Computed values

* ScMg$_{2}$Se$_{3}$F [P$\bar{6}$m2], +1.5% biaxial strain in the (0001) plane: GGA-PBEsol (0001) out-of-plane strain -0.899 %